Simulation summary

According to DFT-HSE06, Ca2(PF6)2ClF (P-1) has a total magnetic moment per atom of 0.0 Bohr magnetons per atom.
According to DFT-r2SCAN, NdPtSn (Pnma) (remark: 4f moments left out) has a total magnetic moment per atom of 0.0 Bohr magnetons per atom.
At the r2SCAN+rVV10 level, K3AsSe4 (R3c) shows a total magnetic moment per atom of 0.0 Bohr magnetons per atom.
At the DFT-r2SCAN level, HfNi2Ge2 (I4/mmm) shows a total magnetic moment per atom of 0.0 Bohr magnetons per atom.
At the DFT-PBEsol level, NbPt5Si (P4/mmm) shows a total magnetic moment per atom of 0.0 Bohr magnetons per atom.
At the rev-vdW-DF2 level, orthorhombic germanium(II) sulfide (Pnma) shows a total magnetic moment per atom of 0.0 Bohr magnetons per atom.
At the r2SCAN+rVV10 level, Sr4NTe2F (P4mm) shows a total magnetic moment per atom of 0.0 Bohr magnetons per atom.
At the r2SCAN+rVV10 level, Ca3Be2F10 (P-1) shows a total magnetic moment per atom of 0.0 Bohr magnetons per atom.